Computed values

optB88-vdW//rev-vdW-DF2 gives the reaction MoCp2Cl2* → MoCpCl2* + (Cp)* on Mo(110) (remark: this method puts whole depositions too far uphill) a reaction energy (each species adsorbed separately) of -2.91 eV.
transition-state theory on HSE06-D3(BJ)//r²SCAN+rVV10 gives bis(ethylcyclopentadienyl)ruthenium adsorbed on a full inhibitor layer of acetic acid (bound by AcOH + OH* → C2H3O2* + H2O; 5.4 per nm²), less one molecule per cell, on a-Al2O3 (7.2 OH/nm²) (10 Pa gas pressure, 1.11 nm² cell) (remark: not checked against measurements; one patch of a glass that a learned potential made; the reference layer relaxed to a lower form; the slab has a lower form; with estimated vibrations) a log10 of the equilibrium fractional coverage by the intact molecule, ignoring reactions (250 °C) of -6.1.
transition-state theory on rev-vdW-DF2//r²SCAN+rVV10 gives the reaction GeH3SiH3(g) → GeH3* + SiH3* (dissociative adsorption; the two halves go to opposite ends of two neighbouring dimers) at whichever two nearby dimer atoms give the lowest path (bare Si and bare Si) on clean Si(001)-(2×1) (2.36 nm² simulation cell) (remark: r2SCAN+rVV10 missed its lab check on barriers; other bonds change too) a log10 of the rate of crossing the barrier in s⁻¹ (from the gas at 1 Torr, per free site, 400 °C) of 3.1, a log10 of the rate of crossing the barrier in s⁻¹ (from the gas at 1 Torr, per free site, 600 °C) of 2.9, a log10 of the rate of crossing the barrier in s⁻¹ (from the gas at 1 Torr, per free site, 800 °C) of 2.7, a log10 of the rate of crossing the barrier in s⁻¹ (from the gas at 1 Torr, per free site, 1000 °C) of 2.7, a log10 of the rate constant of crossing the barrier in s⁻¹ (from the adsorbed state, 400 °C) of 9.6 and a log10 of the rate constant of crossing the barrier in s⁻¹ (from the adsorbed state, 600 °C) of 10.3.
rev-vdW-DF2 predicts that Mo(C6H6)2 adsorbed on W(110)-(2×1)-O with 0.5 ML O in threefold hollows (molecularly adsorbed at 0.88 per nm²) (remark: not checked against measurements) has an adsorption energy (negative if bound) of -1.13 eV.
DFT (r2SCAN) predicts that an In atom (bonded to 5 O and 1 H; to 6 O without the defect; 1.98 Å from the defect) at interstitial H (charge -1; as H on metal; nearest metals In at 1.9 Å, In at 2.0 Å, Ga at 2.8 Å, Ga at 3.0 Å and In at 3.3 Å) in amorphous indium gallium zinc oxide with an atomic ratio of In:Ga:Zn = 2:2:1 (remark: such values missed their lab check, which had only other elements; a learned potential made the glass; usually not the lowest form at this charge) has a quadrupole coupling C_Q of ¹¹⁵In of 253 MHz and a field-gradient asymmetry η of 0.71.
r²SCAN molecular dynamics gives one impact of a neutral 4 eV Xe atom on uncovered Pt(111) substrate (45° off normal, 0 K slab, initial line of flight 0.44 and 1.89 Å from two Pt atoms of the top layer, depth z positive into the slab from the outermost host atom) (remark: one trajectory, not a mean) a gain in potential energy (at 431.4 fs) of 0.63 eV.
r²SCAN-D4//ωB97X-D3(BJ) predicts that the gas-phase dissociative electron attachment e⁻ + CrCp → Cr⁻ + Cp (remark: not checked against measurements) has a thermochemical threshold energy at 0 K of 1.90 eV.
r²SCAN+rVV10//PBE0-D3(BJ) gives the gas-phase reaction WO2I2 → WO2I + I (remark: not checked against measurements) a reaction enthalpy at 298 K of 318.6 kJ/mol.
RPBE predicts that F on an interstitial site at the (113) twin boundary in C54-structured TiSi2 (Γ = 1/0.72 atoms/nm², orthorhombic axes labelled so that a < b < c) (remark: not checked against measurements) has a segregation energy from an interstitial site in bulk TiSi2 (negative if bound) (most stable site) of -2.38 eV.
HSE06 on r²SCAN+rVV10 geometries predicts that ZnO (wurtzite), Mg content 50% of cation sites (film orientation (0001), biaxial strain +1%, one Zn24Mg24O48 SQS, switching path: uniform, via layered hexagonal) (remark: not checked against measurements) has a switching barrier of 151.6 meV per formula unit.
ωB97M-V//ωB97X-D3(BJ) predicts that the Cu(dmap)2 + H → Cu(CH3N(CH3)CHCH(CH3)O)(dmap) + H2 abstraction channel in the gas phase (dmap: 1-dimethylamino-2-propoxide) (remark: this method missed its lab check on transition metals' reaction enthalpies) has a reaction enthalpy at 298 K of -71.5 kJ/mol, a Gibbs energy of reaction at 100 °C and 1 bar of -82.3 kJ/mol, a Gibbs energy of reaction at 200 °C and 1 bar of -84.8 kJ/mol, a Gibbs energy of reaction at 300 °C and 1 bar of -87.4 kJ/mol and a Gibbs energy of reaction at 400 °C and 1 bar of -89.9 kJ/mol.
r²SCAN with HSE06 band edges predicts that N on S's site in zinc-blende CdS (F-43m) (remark: this method missed its lab check) has a transition level above valence band (0/-1) of 0.67 eV and a transition level below conduction band (0/-1) of 1.44 eV.
HSE06 on r²SCAN geometries predicts that a Zn atom (bonded to 4 O at 1.91 to 2.00 Å) in amorphous indium gallium zinc oxide with an atomic ratio of In:Ga:Zn = 1:1:4 (non-defective cell, melt-quench realization 4) (remark: such values missed their lab check; a learned potential made the glass) has a quadrupole coupling C_Q of ⁶⁷Zn of 22.9 MHz.
r²SCAN on r²SCAN+rVV10 geometries predicts that a Si atom (bonded to C and 3 Cl, and to Si of the surface) of intact adsorbed SiMeCl3 on pristine (010) facet of Pnma NiSi (smallest lattice constant b) (at a coverage of 0.89/nm²) (remark: the thin slab distorts; the surface is metastable, as it has a lower form; at best metastable, as a reacted form is lower) has a Bader charge of Si (ground state) of 1.69 e, a Bader charge of Si (with the core hole, counting its charge) of 0.87 e and an adsorbate's gain of Bader electrons with the core hole (which overstates the charge transfer) of 0.94.
DFT (r2SCAN) predicts that an O atom (bonded to 3 Ga and 1 Zn at 1.92 to 2.06 Å) in amorphous indium gallium zinc oxide with an atomic ratio of In:Ga:Zn = 1:2:1 (non-defective cell, melt-quench realization 1) (remark: such values missed their lab check; a learned potential made the glass) has a quadrupole coupling C_Q of ¹⁷O of 2.91 MHz and a field-gradient asymmetry η of 0.31.
LDA on r²SCAN geometries gives the (111) coherent twin boundary with a cation twin plane in CZr (#225) (remark: not checked against measurements) a fault energy of 712 mJ/m².
r²SCAN+rVV10 gives hexafluorobutadiene adsorbed on bare amorphous InGaZnO4 (molecularly adsorbed at 0.86 per nm²) (remark: not checked against measurements; one small patch, and a learned potential made the glass; a bond of the surface opens) an adsorption energy (negative if bound) of -3.27 eV.
r²SCAN+rVV10//rev-vdW-DF2 gives the reaction Ti(NH2)Cl4* + H* → Ti(NH2)Cl3* + HCl* on N/Ti-terminated TiN(100) (remark: the same calculation in rev-vdW-DF2 missed its lab check; only an estimate, as no saddle converged; a reactant or product has no intact minimum) an activation barrier from the separately adsorbed reactants of 1.87 eV.
DFT (r2SCAN) predicts that an In atom (neighbours O at 2.04, 2.12, 2.17, 2.21 and 2.25 Å; nearest metal In at 3.13 Å; 3.01 Å from the defect) at an O vacancy holding one H (charge 0; as H on metal; the missing O was bonded to 3 In and 1 Ga; nearest metals In at 2.2 Å, Ga at 2.5 Å, In at 2.7 Å, In at 2.9 Å and Zn at 3.4 Å) in amorphous In-Ga-Zn oxide (In:Ga:Zn = 5:1:6) (remark: not checked against measurements; a learned potential made the glass; it may ionize in a larger cell; this method's Ga and In couplings were 30 to 70% too small in two measured radicals; the isotropic part lacks core polarization; this form is never the stable one in HSE06) has an isotropic ¹¹⁵In hyperfine coupling of 97.0 MHz, a principal ¹¹⁵In hyperfine value (smallest in size) of 94.0 MHz, a principal ¹¹⁵In hyperfine value (middle in size) of 94.0 MHz and a principal ¹¹⁵In hyperfine value (largest in size) of 104 MHz.
optB88-vdW//rev-vdW-DF2 gives the reaction OSiO* → SiO* + O* on Co/Si-terminated CoSi(100) (remark: not checked against measurements) a reaction energy (each species adsorbed separately) of 0.55 eV.
r²SCAN+rVV10 predicts that the polar Pca2₁ phase of Hf0.5Zr0.5O2 with 12.5 cat.% Al and 6.25 cat.% W (fully relaxed, single Hf13Zr13Al4W2O64 SQS) has a mean static permittivity (at fixed strain) of 26.9, a static permittivity along the long axis a (at fixed strain) of 19.8, a static permittivity along b (at fixed strain) of 30.3 and a static permittivity along the polar axis c (at fixed strain) of 30.7.
harmonic transition-state theory on r²SCAN+rVV10//rev-vdW-DF2 predicts that the reaction Al(CH3CH(CH2)CH3)(Cp)* → Al(Cp)* + CH3CH(CH2)CH3* on Al-terminated θ-CuAl2(001) (remark: the same calculation in rev-vdW-DF2 missed its lab check on barriers; a bond is so stretched that an adsorbate may be little more than its pieces; the path may not begin at the reactant's pose) has a log10 of the forward rate constant in s⁻¹ (200 °C) of 8.1, a log10 of the forward rate constant in s⁻¹ (300 °C) of 9.2 and a log10 of the forward rate constant in s⁻¹ (400 °C) of 9.9.
HSE06 on r²SCAN geometries predicts that an In atom (bonded to 5 O and 1 H; to 5 O without the defect; 2.07 Å from the defect) at an O vacancy holding two H (charge 0; as two H on metals; the missing O was bonded to 1 In and 2 Zn; nearest metals Zn at 2.2 Å, In at 2.2 Å, Zn at 2.4 Å, In at 2.9 Å and Zn at 3.2 Å) in amorphous indium gallium zinc oxide with an atomic ratio of In:Ga:Zn = 2:1:3 (remark: such values missed their lab check, which had only other elements; a learned potential made the glass) has a quadrupole coupling C_Q of ¹¹⁵In of -206 MHz.
LAK ΔSCF on r²SCAN geometries gives an N atom (bonded to 6 Ti at 1.91 to 2.47 Å; 2.2 Å from the defect's centre; 1.8 Å into the electrode from the electrode's outer plane against the amorphous HfO2) at interstitial O (3.2 Å into the electrode from the electrode's outer plane against the amorphous HfO2) in a stack of a-HfO2/a-SiO2 between TiN(001) electrodes with 1.7 extra O atoms per nm² (remark: atoms' shifts narrowly missed their lab check; one small model of the interface) a core-level N 1s binding-energy shift (relative to the same atom without the defect) of -0.77 eV.